Computed values

formula  space group  functional  remark  bulk modulus B0 [GPa]
Sn3Pb3S4Se2  P3m1  MACE-MPA-0 (machine-learned potential)  -  48
CoPt2Mn  I4/mmm  SevenNet-l3i5 (machine-learned potential)  not the ground state  154
CdFe2Si  P4/mmm  MACE-MPA-0 (machine-learned potential)  -  81
PdCu2Al3  P4/mmm  MACE-MPA-0 (machine-learned potential)  -  128